- AlGa$_{2}$PAs$_{2}$ (space group Cm, monoclinic), -1% biaxial strain in the (001) plane, indexed on the ordered cell: r2SCAN+D3(BJ) calculated largest energy gap near the Fermi level 1.677 eV, calculated energy gap between occupied and unoccupied states 1.677 eV
- Al$_{7}$Co (space group P$\bar{6}$m2, hexagonal), Cu$_{\mathrm{Co}}$, 1 in every 4 substituted: WC average DOS within approximately ±0.4 eV of the Fermi level 0.451 states/eV per atom, total magnetization of the cell 0.004 μB, largest local spin magnetic moment μ$_{spin}$ 0.002 μB
- WGeSi (100) (space group I4mm, tetragonal), film thickness 6.5 Å: PET-OMAD-S (machine-learned potential) surface energy γ 2.47 J/m2
- AlBN2 (space group R3m), neutral B-on-Al antisite, 28-atom cell, from the pure elements: PET-OMat-S (machine-learned potential) energy of formation 0.09 eV
- TaTiCN (space group R3m, rhombohedral), neutral N$_{\mathrm{C}}$, 28-atom supercell, referenced to the pure elements: r2SCAN meta-GGA energy of formation -1.03 eV
- TaHfSe$_{4}$, Bi$_{\mathrm{Se}}$ (next to 2 Hf and 1 Ta) in a sheet, 4.17% Bi-doped: DFT (PBE) average DOS within approximately ±0.4 eV of the Fermi level 0.353 states/eV per atom
- thortveitite-type Mg2As2O7 (space group C2/m), neutral O interstitial, 33-atom cell: DFT (PBE) (remark: doubtful) calculated largest energy gap near the Fermi level 1.322 eV
- AgHF2 (space group R-3m), neutral F vacancy, 52-atom cell, from the pure elements: SevenNet-0 (machine-learned potential) energy of formation 3.12 eV
- Ni$_{2}$SiGe (010) (space group Pmc2$_{1}$, orthorhombic), film thickness 17.2 Å: DFT (PBE) work function 4.35 eV
- BaClBr (100) (space group P4/nmm, tetragonal), film thickness 7.4 Å: rev-vdW-DF2 ionization energy 7.24 eV
- MnV (space group Pm$\bar{3}$m, cubic), neutral v$_{\mathrm{Mn}}$, supercell size: 32 atoms, chemical potential limit: Mn-rich: SevenNet-l3i5 (machine-learned potential) energy of formation 2.77 eV
- PdAsSe (110) (space group P2$_{1}$3, cubic), film thickness 12.9 Å: WC (remark: doubtful: it includes the strain energy of another functional's geometry) surface energy γ 0.90 J/m2
- TaWS$_{3}$Se (space group P3m1, trigonal), neutral Se$_{\mathrm{Ta}}$, 24-atom supercell, referenced to the pure elements: SevenNet-l3i5 (machine-learned potential) (remark: doubtful: it includes the strain energy of another functional's geometry) energy of formation 5.51 eV
- cobalt disilicide, (111)-cut slab, approximately 12 Å thick, with Cu on the outermost Si sites: DFT (PBE) work function 4.41 eV
- TaAlCSi (space group R3m, rhombohedral): SevenNet-0 (machine-learned potential) (remark: doubtful: it relaxed to a cell whose proportions differ from the given one's by over 8%) atomic volume 13.4 Å3/atom
- PtTiSSe$_{3}$ (space group C2/m, monoclinic): DFT-LDA atomic volume 19.6 Å3/atom